First-principles data

According to DFT-r2SCAN, AlRbS₂ (space group C2/c, no. 15) has a V/N of 28.6 A^3/atom. According to DFT-PBEsol, Ti2C (space group P-3m1) has a c-axis resistivity–mean free path product of 26.18 10⁻¹⁶ Ω m². At the PET-OMat-S (machine-learned potential) level, Al5PN2Sb2 (space group Imm2) shows a ΔEf of -0.35 eV per atom. According to DFT-PBEsol, NbGaO₄ (space group I-4, no. 82) has a static dielectric constant of 4.3. At the PET-OMat-S+D3(BJ) (machine-learned potential) level, Sn₅C₃ (space group I-42m, no. 121) shows a V/N of 20.0 A^3/atom. According to DFT-HSE06, Ni2B (space group I4/mcm) (+2% biaxial strain in the (001) plane) has a wavenumber of the lowest-lying optical phonon at the Brillouin zone centre (negative if imaginary) of 122.5 cm-1. At the DFT-r2SCAN level, In6PAs5 (space group P3m1) (remark: without LO-TO splitting) shows an ω_max(Γ) of 317 cm-1. At the DFT-PBEsol level, AlSc₄YN₆ (space group Pmmm, no. 47) shows a shear modulus (VRH average) of 150.5 GPa, an E_VRH of 363.2 GPa, a Poisson's ratio (Hill) of 0.207, a polycrystalline longitudinal sound velocity of 9.351 km s⁻¹, a speed of sound (shear waves, polycrystal) of 5.686 km s⁻¹ and a ΘD (elastic) of 833.7 K. According to DFT-r2SCAN, PbZnAg₂S₄ (space group I-4, no. 82) ((001) biaxial strain, ε = -1.5%) has a wavenumber of the lowest-lying optical phonon at the Brillouin zone centre (negative if imaginary) of 30.16 cm-1. At the PET-OMat-S (machine-learned potential) level, Mg₄CsP₃ (space group P4/mmm, no. 123) shows a wavenumber of the lowest-lying optical phonon at the Brillouin zone centre (negative if imaginary) of 34.56 cm-1, a directionally averaged lattice thermal conductivity κL at 300 K of 3.029 W/m-K, an in-plane (⊥ c) lattice thermal conductivity at 300 K of 4.196 W/m-K, a lattice contribution to the c-axis thermal conductivity at 300 K of 0.695 W/m-K and an isotopically pure lattice thermal conductivity κ_pure at 300 K, averaged over x, y and z of 3.075 W/m-K. At the DFT-HSE06 level, Ni₂ZrSc (space group P4/mmm, no. 123) (at the lattice parameters of ScZrRu₂) shows a theoretical electronic band gap of 0.00 eV. According to rVV10, ZrVI6 (space group P-31m) (at 4 GPa) (remark: not the ground state) has a magnetic moment of 0.31 μ_B/atom. At the r2SCAN-L level, Al2GaB6 (space group R-3m) shows a density of states within about 0.4 eV of the Fermi energy of 0.129 states/eV per atom and a ΔH_mix relative to AlB₂ (P6/mmm) and GaB₂ (P6/mmm) of 18.62 meV/atom. At the HISS level, Cu₂Nb₃ (space group I4/mmm, no. 139) shows a density of states within about 0.4 eV of the Fermi energy of 0.424 states/eV per atom. According to DFT-HSE06, SnMn₃ (space group P4mm, no. 99) (remark: doubtful) has a ΔEf of -0.05 eV per atom. According to PET-OMAD-S (machine-learned potential), ordered Ga₀.₇₅Al₀.₂₅Sb₀.₂₅As₀.₇₅ (space group Pmm2, no. 25) has a ΔEf of -0.26 eV per atom. At the WC level, ZnCuScMg (space group F-43m, no. 216) shows a ΔEf of -0.26 eV per atom. According to DFT-PBEsol, AlRh₂Ti (space group P4/mmm, no. 123) has a basal-plane ρλ of 8.558 10⁻¹⁶ Ω m². According to HSE12+SOC, SnZrHfTe₆ (space group P3m1, no. 156) has a density of states within about 0.2 eV of the Fermi energy of 0.105 states/eV per atom. According to RS-DDH, ordered Mg₀.₅Hg₀.₅Se (space group P-4m2, no. 115) ((001) in-plane biaxial strain of +3.6%, no out-of-plane cell relaxation) has a theoretical electronic band gap of 1.12 eV. According to GW (G0W0@r2SCAN), ordered CaIn₁.₅Ga₀.₅Te₄ (space group Pm, no. 6) ((010) in-plane biaxial strain of +3.6%, no out-of-plane cell relaxation) has a theoretical smallest valence-to-conduction band gap at the same k-point of 1.991 eV. At the PET-OMat-S (machine-learned potential) level, ordered CdS₀.₈Se₀.₂ (space group R3m, no. 160) (remark: without LO-TO splitting) shows an ω_max(Γ) of 279 cm-1. According to DFT-HSE06, Te (space group P3₁21, no. 152) (-1% uniaxial strain parallel to [0001]) has a theoretical electronic band gap of 1.11 eV. In the lab, unstrained Te (P3121) shows a band gap of 0.34 eV (bulk). At the PET-OMat-S (machine-learned potential) level, InBNAs (space group R3m, no. 160) (shear strain of +1.5% between the [1-100] and [0001] directions) shows an elastic strain energy of 0.388 meV/atom and a stress in shear of 0.511 GPa. At the PBEsol+SOC level, PdMnHg (space group P4/nmm, no. 129) (remark: not the ground state) shows a magnetic moment of 1.02 μ_B/atom. According to PET-OMat-S (machine-learned potential), AgK₂LiO₂ (space group I4/mmm, no. 139) has a V/N of 20.5 A^3/atom. At the DFT-HSE06 level, Al₃PtZr₂ (space group Cmmm, no. 65) (remark: without LO-TO splitting) shows an ω_max(Γ) of 319 cm-1. At the optB88-vdW level, TiMoN2 (space group P312) shows a density of states within about 0.4 eV of the Fermi energy of 0.357 states/eV per atom. At the DFT-PBEsol level, VTaW₂C₂ (space group Cm, no. 8) shows a density of states within about 0.2 eV of the Fermi energy of 0.592 states/eV per atom, a shear modulus (VRH average) of 92.67 GPa, an E_VRH of 250.6 GPa, an isotropically averaged Drude plasma energy of 4.880 eV, a product of resistivity and electron mean free path, averaged over directions of 9.553 10⁻¹⁶ Ω m² and a Poisson's ratio (Hill) of 0.352. At the DFT-PBEsol level, YScGe (space group P4/nmm) shows a single-crystal elastic constant C33 of 182.1 GPa, a single-crystal elastic constant C44 of 50.05 GPa, an isotropically averaged Drude plasma energy of 2.390 eV, an unscreened plasma energy in the basal plane of 2.396 eV, a free-carrier plasma energy in the c direction of 2.377 eV and a product of resistivity and electron mean free path, averaged over directions of 20.54 10⁻¹⁶ Ω m². At the CHGNet 0.3.0 (machine-learned potential) level, ordered Sr₀.₅Ca₀.₅La₂InN (space group I4/mmm, no. 139) (+2.4% uniaxial strain parallel to [110]) shows a wavenumber of the lowest-lying optical phonon at the Brillouin zone centre (negative if imaginary) of -307.0 cm-1. According to DFT-PBEsol, CuPdLaY (space group F-43m, no. 216) (remark: without LO-TO splitting) has an ω_max(Γ) of 131 cm-1.